[PBE+D3(BJ)] Ag-Al compound AgAl, (112̄0)-oriented slab, thickness: approx. 9 Å (remark: doubtful): density of states within about 0.2 eV of the Fermi energy = 0.436 states/eV per atom
[DFT (PBE)] TaWMo (I4mm): density of states within about 0.2 eV of the Fermi energy = 0.377 states/eV per atom, average Fermi velocity = 8.226 10⁵ m/s